DFT results

Within r²SCAN, LaMg (Imma, orthorhombic) is found to have an EPC constant λ of 0.776 and an electron mean free path at 300 K of 3.264 nm.
TiAg5 (P4/mmm) was studied in LDA, where its density of states within about 0.2 eV of the Fermi energy equals 0.670 states/eV per atom.